Compound  Space group  Case  Functional  Remark  Result
Zr4Co  Ibam  -  GAM  -  density of states within about 0.2 eV of the Fermi level 1.336 states/eV per atom
cotunnite HfO2  Pnma  Cd substituting for Hf, 1 in 8  hybrid DFT (HSE06)  doubtful: it includes the strain energy of another functional's geometry  substitution energy 11.7 eV
Ca2MgWN4  Pmn2_1  (010) surface, 12.8 Å thick film  hybrid DFT (HSE06)  -  computed smallest direct gap 2.425 eV
Cd3ZnSn2O8  Pm  neutral Zn on the Sn site (site 2 of 2), 28-atom simulation cell, with respect to the elemental phases  MACE-MPA-0+D3(BJ) (machine-learned potential)  -  defect formation energy 4.0 eV
PrTlTe2  R-3m  (11-20) surface, 4.5 Å thick film  DFT (r2SCAN)  -  net moment 0.5 μB per atom
Al  I4/mmm  -  DFT (r2SCAN)  -  density of states within about 0.4 eV of the Fermi level 0.356 states/eV per atom
InAlBi2  I-42d  (110) surface, 9.3 Å thick film  rev-vdW-DF2  doubtful: it includes the strain energy of another functional's geometry  surface energy 0.4 J/m²
Hf2ZrSnSe8  P3m1  Br incorporated on the Se sublattice (site 3 of 8), 1/24 substitution  DD-RSH-CAM  doubtful  computed widest gap near the Fermi level 0.538 eV; net spin moment of the cell 0.500 μB; largest spin moment on one atom 0.118 μB
LaPdGaAl2  Imm2  -  DFT-PBEsol  -  density of states within about 0.2 eV of the Fermi level 0.476 states/eV per atom; shear modulus (Hill average) 41.81 GPa; Young's modulus (Hill average) 108.9 GPa; Poisson's ratio (Hill average) 0.302; longitudinal speed of sound in a polycrystal 4.885 km/s; transverse speed of sound in a polycrystal 2.602 km/s
Al3PAs2  I-4m2  neutral H interstitial, 30-atom cell  DFT (r2SCAN)  -  largest shift of a host atom 1.120 Å
SrCaTe4  P4/nbm  (100) surface, 6.8 Å thick film  hybrid DFT (HSE06)  -  surface energy 0.3 J/m²
LaAuSTe  Pbcm  Br substituting for S, 1 in 8  MACE-MPA-0+D3(BJ) (machine-learned potential)  -  substitution energy 0.1 eV